Calculated properties

Formula; Space group; Case; Functional; Remark; Highest Γ-point phonon frequency [1/cm]
ScAlN2; No. 156; at 4 GPa; DFT-PBE; without LO-TO splitting; 673
Bi2RuCoO6; No. 123; -; SevenNet-0 (machine-learned potential); without LO-TO splitting; 600